{"formula": "GeSi", "sg": "R-3m, rhombohedral", "case": "(11-20) slab, 9.9 Å film with H-terminated surfaces", "xc": "PBEsol", "remark": "doubtful: it includes the strain energy of another functional's geometry", "excess energy per unit surface area vs. the bulk and free H2 molecules [J/m²]": 0.264}